low-density amorphous InGaZnO<sub>4</sub> (5.24 g/cm³), O atom (bonded to 1 In and 3 Zn at 1.93 to 2.31 Å), quenched, defect-free, sample ID 8
functional: LAK on r2SCAN geometries
remark: such values missed their lab check; a learned potential made the glass
electric quadrupole coupling constant C_Q of the O-17 nucleus: 1.57 MHz